Computed values

Formula & Symmetry & Theory & Average DOS within approximately ±0.2 eV of the Fermi level [states/eV per atom] \\
\hline
GePbCSn & P3m1 & GGA-PBEsol & 0.287 \\